Simulation summary

Task: estimate the MS1 result for the (001) face of Ag1 S2 Y1 (P-42_1m) (slab thickness = 4.1 Å).
Answer: electron affinity 3.22 eV

Q: What does rev-vdW-DF2 give for a gallium dopant on a zinc site in Ba3 Mg2 Zn1 (P4/mmm) (1 out of 4)?
A: The density of states within about 0.4 eV of the Fermi level is 0.910 states/eV per atom.